Relaxed structures from a DFT study of Mn on In's site at the In core of the 90° Shockley partial in InP (F-43m)

They can include metastable forms and reference structures, such as a clean host or a free molecule. Learned potentials proposed many of the starting structures, and made any amorphous part.

The defect in the dipole's cell (In287MnP288, net moment 4 μB), relaxed in r2SCAN:
576
Lattice="20.4103 -20.5032 0.021 22.9027 20.5032 -0.0398 0 0 16.707" pbc="T T T"
P 11.419 -10.669 0.022
P 21.137 -7.262 0.004
P 28.303 -7.265 0.003
In 8.957 -6.368 0.015
In 23.546 -6.4 0.002
In 30.702 -6.43 0.025
P 30.782 -3.863 0.011
P 37.696 -3.927 -0.001
P 8.861 -3.814 0.016
P 23.692 -3.838 -0.002
In 3.975 -2.977 0.003
In 18.919 -2.981 -0.004
P 3.588 -0.432 0.024
In 8.238 0.42 0.042
P 36.882 2.937 -0.008
P 22.063 2.988 -0.011
In 17.367 3.903 -0.001
In 24.48 3.864 -0.013
P 17.441 6.447 0.009
P 24.597 6.419 -0.005
P 31.884 6.36 0.039
In 19.832 7.284 -0.002
In 27.017 7.265 0
In 34.308 7.252 -0.007
P 12.649 9.799 -0.009
P 19.844 9.836 0.005
P 27.054 9.827 -0.006
In 15.044 10.629 0.035
In 22.239 10.696 -0.008
In 29.473 10.685 0.007
P 29.445 13.247 -0.015
P 22.188 13.255 -0.015
In 17.394 14.027 -0.003
In 24.593 14.109 -0.022
In 19.643 17.495 -0.033
In 31.866 3.781 0.113
P 15.008 13.179 0.09
In 14.53 0.597 0.208
In 33.185 -3.086 0.29
P 33.934 -0.614 0.903
In 12.041 0.595 1.471
P 36.008 -0.626 1.742
P 12.754 -3.72 1.93
In 12.674 -6.296 2.029
P 30.045 -0.496 2.008
In 25.374 0.445 1.991
In 40.865 0.45 2.029
P 11.426 3.043 2.018
In 6.756 3.901 2.033
In 9.065 7.286 2.033
In 23.231 17.514 2.046
P 22.865 20.063 2.025
P 17.633 -17.505 2.085
In 20.046 -16.648 2.087
P 19.918 -14.094 2.09
P 27.083 -14.057 2.067
In 15.033 -13.263 2.096
In 22.326 -13.243 2.086
P 15.037 -10.683 2.091
P 22.288 -10.685 2.088
P 29.448 -10.675 2.08
In 31.858 -9.895 2.092
In 10.216 -9.764 2.115
In 17.465 -9.82 2.094
In 24.688 -9.825 2.086
P 31.845 -7.357 2.096
P 17.514 -7.253 2.097
P 24.72 -7.268 2.088
P 10.234 -7.179 2.101
In 19.942 -6.402 2.093
In 27.119 -6.421 2.086
P 27.224 -3.862 2.078
P 5.227 -3.816 2.104
P 20.092 -3.84 2.096
In 36.516 -3.14 2.103
In 22.517 -2.968 2.082
In 29.62 -3.038 2.095
In 7.652 -2.916 2.135
In 15.276 -2.927 2.061
P 15.903 -0.441 2.119
P 22.93 -0.426 2.055
In 4.796 0.431 2.119
In 18.273 0.426 2.109
P 4.395 2.976 2.068
P 18.503 2.984 2.084
P 25.703 2.992 2.063
In 35.548 3.721 2.08
In 28.159 3.824 2.073
In 13.787 3.941 2.051
In 20.895 3.854 2.085
P 35.51 6.318 2.068
P 21.005 6.412 2.088
P 28.242 6.391 2.082
P 13.841 6.477 2.086
In 30.676 7.239 2.131
In 16.245 7.265 2.097
In 23.404 7.281 2.086
P 16.247 9.811 2.118
P 23.438 9.84 2.083
P 30.707 9.82 2.095
In 18.637 10.664 2.095
In 25.848 10.699 2.081
P 18.588 13.217 2.095
P 25.815 13.26 2.071
In 20.975 14.089 2.076
In 28.232 14.127 2.075
P 20.843 16.645 2.056
In 34.226 -6.538 2.225
P 7.245 -0.377 2.236
P 33.034 2.885 2.251
P 34.167 -3.999 2.412
In 32.35 0.417 2.651
P 12.323 -0.424 3.851
In 28.821 0.428 4.041
In 37.096 0.429 3.99
In 11.646 -2.887 4.089
P 26.432 -0.437 4.134
P 39.579 -0.433 4.05
In 1.14 0.433 4.143
P 14.925 2.974 4.123
P 36.856 2.972 4.148
P 7.874 3.108 4.14
In 39.298 3.841 4.128
In 10.264 3.944 4.11
P 10.256 6.487 4.122
P 24.44 16.649 4.14
In 19.642 17.529 4.132
P 21.23 -17.519 4.178
In 23.63 -16.66 4.179
P 16.281 -14.101 4.179
P 23.508 -14.106 4.178
In 18.703 -13.245 4.178
In 25.902 -13.25 4.173
P 11.423 -10.682 4.194
P 18.678 -10.684 4.178
P 25.854 -10.698 4.176
In 28.249 -9.868 4.17
In 13.836 -9.767 4.172
In 21.093 -9.83 4.177
P 21.137 -7.27 4.177
P 28.247 -7.326 4.177
P 13.861 -7.184 4.151
In 30.66 -6.591 4.189
In 16.311 -6.364 4.185
In 23.544 -6.405 4.175
In 9.033 -6.239 4.191
P 30.64 -4.067 4.168
P 37.707 -3.901 4.204
P 16.43 -3.801 4.192
P 23.681 -3.846 4.17
P 9.068 -3.634 4.194
In 3.942 -2.991 4.18
In 18.895 -2.964 4.181
In 26.086 -2.986 4.165
P 3.542 -0.449 4.159
P 19.355 -0.432 4.24
In 14.714 0.402 4.195
In 21.784 0.436 4.181
P 29.353 2.947 4.185
P 22.084 2.988 4.168
In 17.311 3.832 4.166
In 24.501 3.857 4.157
P 17.409 6.391 4.183
P 24.615 6.419 4.166
P 31.879 6.351 4.243
In 34.311 7.236 4.163
In 12.654 7.291 4.171
In 19.803 7.25 4.175
In 27.034 7.281 4.167
P 12.642 9.831 4.177
P 19.829 9.807 4.179
P 27.081 9.849 4.165
In 15.051 10.616 4.214
In 22.224 10.678 4.172
In 29.503 10.732 4.174
P 22.176 13.236 4.164
P 29.511 13.312 4.157
In 17.396 14.046 4.189
In 24.578 14.094 4.156
In 31.848 3.772 4.333
P 15.028 13.156 4.266
In 8.359 0.59 4.364
In 32.926 -3.123 4.49
P 32.25 -0.633 5.129
In 10.841 0.594 5.628
P 30.17 -0.63 5.951
P 36.127 -0.5 6.134
In 40.829 0.435 6.147
In 29.581 -3.125 6.241
P 11.431 3.039 6.17
In 13.82 3.859 6.223
In 28.123 3.854 6.247
P 13.835 6.416 6.24
In 9.064 7.285 6.219
P 25.804 13.241 6.242
In 20.974 14.095 6.248
In 28.218 14.103 6.238
P 20.836 16.655 6.225
In 23.225 17.524 6.225
P 22.861 20.075 6.192
P 17.607 -17.516 6.262
In 20.028 -16.661 6.268
P 19.907 -14.103 6.27
P 27.083 -14.066 6.275
In 22.317 -13.252 6.271
In 15.075 -13.219 6.269
P 15.053 -10.652 6.259
P 22.279 -10.693 6.27
P 29.449 -10.673 6.261
In 31.854 -9.874 6.289
In 10.218 -9.769 6.28
In 17.481 -9.81 6.266
In 24.68 -9.835 6.266
P 17.527 -7.25 6.262
P 24.707 -7.279 6.267
P 31.845 -7.333 6.301
P 10.233 -7.184 6.276
In 27.108 -6.451 6.269
In 19.951 -6.401 6.266
In 12.672 -6.302 6.264
P 27.188 -3.896 6.264
P 5.203 -3.848 6.259
P 20.099 -3.844 6.263
P 12.742 -3.719 6.271
In 22.522 -2.976 6.263
In 36.509 -3.048 6.276
In 7.616 -2.926 6.257
In 15.245 -2.914 6.303
P 6.988 -0.44 6.291
P 22.932 -0.435 6.277
In 4.624 0.423 6.284
In 18.111 0.432 6.314
In 25.342 0.459 6.254
P 4.382 2.98 6.253
P 18.482 2.977 6.259
P 25.683 3.003 6.258
In 20.887 3.84 6.252
In 35.642 3.845 6.278
In 6.754 3.888 6.254
P 20.999 6.401 6.261
P 28.231 6.414 6.264
P 35.56 6.404 6.253
In 16.23 7.246 6.272
In 23.402 7.266 6.253
In 30.663 7.265 6.307
P 16.242 9.796 6.299
P 23.434 9.827 6.257
P 30.702 9.838 6.27
In 18.635 10.649 6.267
In 25.845 10.681 6.252
P 18.595 13.201 6.267
In 34.237 -6.528 6.369
P 15.652 -0.377 6.421
P 33.221 2.941 6.431
P 34.192 -3.983 6.486
In 33.846 0.465 6.821
P 10.557 -0.451 7.982
In 29.122 0.436 8.194
In 37.365 0.404 8.169
P 13.888 -7.22 8.337
In 26.098 -2.961 8.346
In 11.273 -2.908 8.261
P 39.752 -0.452 8.279
P 26.634 -0.432 8.265
In 21.731 0.439 8.347
P 36.882 2.937 8.346
P 7.939 2.972 8.31
P 29.389 2.976 8.313
P 15.001 3.105 8.334
In 10.288 3.91 8.258
In 24.477 3.862 8.345
In 39.297 3.854 8.324
P 10.253 6.454 8.297
In 12.656 7.254 8.324
In 34.309 7.251 8.346
P 12.648 9.796 8.34
P 27.052 9.824 8.348
In 22.237 10.694 8.345
P 29.441 13.243 8.336
P 22.185 13.252 8.338
In 24.59 14.105 8.331
P 24.457 16.662 8.312
In 19.642 17.495 8.322
P 21.229 -17.521 8.358
In 23.63 -16.662 8.365
P 16.283 -14.09 8.361
P 23.518 -14.102 8.36
In 18.705 -13.237 8.361
In 25.906 -13.215 8.358
P 11.419 -10.669 8.374
P 18.676 -10.676 8.359
P 25.877 -10.663 8.356
In 13.842 -9.792 8.356
In 21.092 -9.823 8.358
In 28.279 -9.824 8.353
P 21.136 -7.262 8.359
P 28.303 -7.268 8.358
In 8.953 -6.372 8.366
In 16.33 -6.389 8.357
In 23.546 -6.4 8.357
In 30.702 -6.431 8.378
P 30.782 -3.864 8.364
P 37.695 -3.928 8.353
P 8.854 -3.818 8.359
P 16.473 -3.834 8.358
P 23.692 -3.838 8.353
In 3.967 -2.979 8.354
In 18.919 -2.983 8.359
P 3.554 -0.439 8.42
P 19.316 -0.444 8.378
In 1.125 0.427 8.357
In 8.18 0.396 8.361
P 22.059 2.986 8.351
In 17.374 3.901 8.351
P 17.44 6.444 8.36
P 24.595 6.417 8.35
P 31.884 6.359 8.392
In 19.831 7.282 8.351
In 27.016 7.263 8.355
P 19.842 9.833 8.358
In 15.043 10.629 8.387
In 29.472 10.681 8.36
P 15.007 13.178 8.443
In 17.393 14.027 8.351
In 14.53 0.594 8.544
In 31.866 3.78 8.466
In 33.185 -3.087 8.643
P 33.935 -0.614 9.255
In 12.016 0.625 9.747
P 36.008 -0.628 10.095
P 12.732 -3.694 10.307
In 25.374 0.445 10.348
P 11.43 3.066 10.341
P 17.631 -17.505 10.442
In 20.045 -16.648 10.447
P 19.917 -14.094 10.446
P 27.098 -14.085 10.43
In 22.325 -13.242 10.445
P 15.036 -10.684 10.448
P 22.288 -10.685 10.443
P 29.452 -10.688 10.435
In 31.859 -9.899 10.443
In 17.464 -9.822 10.449
In 24.688 -9.825 10.445
P 31.844 -7.36 10.448
P 24.721 -7.269 10.442
In 19.943 -6.404 10.449
In 27.12 -6.423 10.441
In 12.667 -6.279 10.394
P 27.226 -3.864 10.432
In 22.518 -2.97 10.438
In 29.622 -3.04 10.449
In 15.259 -2.924 10.423
P 30.049 -0.498 10.361
P 22.931 -0.428 10.418
In 40.858 0.45 10.392
P 4.416 2.972 10.426
P 18.483 2.978 10.447
P 25.702 2.991 10.419
In 35.547 3.721 10.433
In 20.88 3.848 10.444
In 28.158 3.823 10.428
In 6.792 3.865 10.393
In 13.79 3.958 10.392
P 35.509 6.318 10.422
P 20.997 6.406 10.443
P 28.241 6.391 10.436
P 13.842 6.489 10.434
In 9.076 7.269 10.394
In 16.247 7.268 10.448
In 23.398 7.277 10.44
P 23.435 9.837 10.437
P 30.706 9.819 10.449
In 18.638 10.664 10.449
In 25.845 10.696 10.435
P 18.588 13.217 10.449
P 25.812 13.258 10.423
In 20.974 14.087 10.43
In 28.23 14.123 10.426
P 20.842 16.644 10.411
In 23.231 17.512 10.401
P 22.854 20.059 10.4
In 15.032 -13.264 10.451
In 10.217 -9.766 10.467
P 17.516 -7.256 10.456
P 10.233 -7.181 10.452
P 5.223 -3.82 10.452
P 20.093 -3.844 10.455
In 36.515 -3.141 10.457
In 7.647 -2.926 10.482
P 15.8 -0.423 10.534
In 4.817 0.428 10.486
In 18.197 0.425 10.494
In 30.676 7.238 10.485
P 16.247 9.814 10.47
In 34.225 -6.54 10.578
P 7.285 -0.382 10.603
P 33.034 2.884 10.605
P 34.166 -4 10.765
In 32.352 0.416 11.004
P 11.988 -0.307 12.2
In 37.09 0.428 12.345
In 11.583 -2.834 12.45
P 39.571 -0.435 12.409
In 28.825 0.428 12.393
P 21.243 -17.518 12.532
In 23.646 -16.661 12.533
P 16.279 -14.103 12.533
P 23.514 -14.108 12.532
In 25.912 -13.259 12.527
In 18.701 -13.246 12.532
P 11.421 -10.681 12.548
P 18.678 -10.686 12.532
P 25.858 -10.706 12.529
In 28.254 -9.874 12.525
In 13.833 -9.763 12.526
In 21.092 -9.832 12.531
P 21.14 -7.273 12.531
P 28.249 -7.332 12.53
P 13.858 -7.178 12.507
In 30.661 -6.593 12.543
In 16.309 -6.362 12.539
In 23.545 -6.405 12.528
In 9.026 -6.259 12.543
P 30.641 -4.069 12.521
P 16.422 -3.8 12.548
P 23.685 -3.848 12.523
P 9.046 -3.662 12.542
In 3.949 -2.995 12.534
In 18.889 -2.968 12.537
In 26.089 -2.987 12.517
P 3.564 -0.45 12.523
P 26.439 -0.439 12.485
In 1.156 0.435 12.503
In 21.766 0.434 12.533
P 29.354 2.947 12.538
P 14.88 2.989 12.486
P 22.076 2.984 12.522
P 36.854 2.971 12.502
P 7.949 3.064 12.498
In 17.282 3.825 12.525
In 39.295 3.84 12.483
In 10.332 3.917 12.486
In 24.494 3.854 12.51
P 17.399 6.387 12.537
P 24.611 6.417 12.52
P 10.272 6.465 12.481
In 19.795 7.246 12.529
In 34.311 7.236 12.517
In 12.658 7.295 12.526
In 27.03 7.278 12.521
P 12.643 9.834 12.53
P 19.827 9.804 12.532
P 27.077 9.846 12.518
In 22.222 10.676 12.525
In 29.499 10.726 12.528
P 22.177 13.235 12.517
P 29.504 13.305 12.51
In 17.396 14.045 12.543
In 24.58 14.093 12.51
P 24.445 16.649 12.493
In 19.642 17.528 12.487
P 37.707 -3.901 12.558
P 19.331 -0.434 12.594
In 14.493 0.435 12.566
P 31.879 6.351 12.597
In 15.053 10.617 12.567
P 15.028 13.157 12.62
In 8.535 0.557 12.697
In 31.849 3.772 12.687
In 32.926 -3.124 12.844
P 32.251 -0.634 13.483
Mn 11.05 0.598 14.172
P 30.172 -0.631 14.304
P 36.124 -0.5 14.489
In 40.83 0.435 14.498
P 22.863 20.074 14.541
P 17.609 -17.516 14.613
In 20.03 -16.661 14.617
P 19.907 -14.104 14.622
P 27.099 -14.084 14.621
In 22.317 -13.252 14.62
In 15.074 -13.219 14.621
P 15.053 -10.653 14.609
P 22.28 -10.693 14.621
P 29.453 -10.682 14.615
In 31.855 -9.876 14.645
In 10.219 -9.769 14.635
In 17.48 -9.812 14.618
In 24.679 -9.833 14.613
P 17.529 -7.253 14.612
P 24.707 -7.279 14.619
P 10.232 -7.184 14.631
In 27.109 -6.451 14.62
In 19.953 -6.404 14.617
In 12.664 -6.281 14.611
P 27.189 -3.897 14.617
P 5.215 -3.839 14.615
P 20.101 -3.849 14.612
P 12.717 -3.695 14.611
In 29.582 -3.126 14.594
In 22.524 -2.978 14.613
In 36.508 -3.048 14.63
In 7.635 -2.934 14.615
P 7.113 -0.421 14.629
P 22.939 -0.438 14.616
In 4.712 0.429 14.61
In 18.057 0.432 14.649
In 25.347 0.459 14.601
P 4.413 2.981 14.6
P 11.423 2.965 14.558
P 18.466 2.975 14.611
P 25.684 3.003 14.609
In 20.874 3.837 14.604
In 35.64 3.845 14.632
In 6.797 3.864 14.605
In 13.782 3.871 14.596
In 28.124 3.854 14.599
P 13.831 6.425 14.601
P 20.995 6.399 14.614
P 28.231 6.414 14.617
P 35.559 6.405 14.607
In 16.228 7.246 14.629
In 9.078 7.273 14.574
In 23.398 7.266 14.607
P 23.434 9.827 14.61
P 30.702 9.838 14.623
In 18.635 10.649 14.621
In 25.846 10.684 14.606
P 18.596 13.201 14.621
P 25.808 13.245 14.596
In 20.975 14.095 14.602
In 28.224 14.108 14.594
P 20.839 16.655 14.578
In 23.229 17.523 14.578
P 31.845 -7.335 14.655
In 34.237 -6.529 14.723
In 15.223 -2.904 14.651
P 15.578 -0.359 14.742
In 30.663 7.265 14.661
P 16.242 9.797 14.654
P 34.191 -3.984 14.841
P 33.22 2.941 14.786
In 33.844 0.465 15.176
P 10.605 -0.415 16.353
In 29.122 0.436 16.547
In 37.364 0.405 16.521
In 11.271 -2.877 16.624
P 39.752 -0.452 16.629
P 26.634 -0.431 16.615
In 10.31 3.904 16.628
P 21.234 -17.522 16.703
In 23.634 -16.662 16.704
P 16.283 -14.09 16.713
P 23.519 -14.102 16.706
In 18.705 -13.237 16.713
In 25.905 -13.211 16.691
P 18.676 -10.676 16.711
P 25.877 -10.659 16.701
In 13.843 -9.792 16.703
In 21.092 -9.823 16.71
In 28.279 -9.821 16.7
P 13.889 -7.221 16.674
In 16.33 -6.388 16.701
P 16.473 -3.833 16.692
In 26.098 -2.96 16.698
P 19.33 -0.445 16.683
In 1.149 0.428 16.688
In 21.741 0.44 16.678
P 7.948 2.987 16.69
P 29.389 2.977 16.666
P 14.994 3.11 16.69
In 39.298 3.854 16.676
P 10.257 6.45 16.662
In 12.656 7.258 16.688
P 24.464 16.666 16.666
